Simulation summary

DFT-r2SCAN predicts that C on N's site next to C on Si's site in beta-Si3N4 (P63/m) (charge +3, on the N site with 3 Si at 1.73 to 1.74 Å, atom: N with 1 C at 1.32 Å and 2 Si at 1.78 to 1.95 Å, 1.3 Å from the defect) has a ground-state q_Bader(N) of -1.76 e and a Bader charge difference Δq of N (defective minus pristine crystal) of 0.55 e.

DFT-r2SCAN predicts that the H–B complex (H_i–B_Al) in aluminium nitride (charge -1, atom: N with 1 B at 1.63 Å and 3 Al at 1.90 to 1.92 Å, 1.6 Å from the defect) has a ground-state q_Bader(N) of -2.31 e and a Bader charge difference Δq of N (defective minus pristine crystal) of 0.09 e.

r2SCAN on r2SCAN+rVV10 geometries gives an N atom (in C2H6N; bonded to 2 C, and to Si of the surface) of reacted ZrCp(NMe2)3 (split into C9H17N2Zr (on O) and C2H6N (on Si)) on dried amorphous SiO2, with strained, exposed Si and 1.4 free OH per nm² (coverage 0.69 per nm²) (remark: one small patch, and a learned potential made the glass; the surface is metastable, as it has a lower form; other products may be lower) a Bader atomic charge q(N) in the electronic ground state of -1.58 e, a Bader atomic charge q(N) in the core-hole final state, hole charge counted of -1.33 e and a number of electrons gained by the adsorbate on core-hole formation from Bader analysis, which overestimates the charge transfer of 0.16.